tetragonal BaNiPF [P4/nmm, No. 129], +1.6% (001) biaxial strain, out-of-plane dimension fixed
functional: DFT-LDA
theoretical bandgap energy: 0.00 eV

orthorhombic Cs4AgI3 [Cmmm, No. 65]
functional: AM05
theoretical bandgap energy: 2.31 eV

orthorhombic MgMnPt2 [Pmmm, No. 47]
functional: HSE12
theoretical bandgap energy: 0.00 eV

tetragonal TiSiC2 [P-4m2, No. 115], uniaxially strained by -2% along [001]
functional: evGW0@r²SCAN
theoretical bandgap energy: 1.03 eV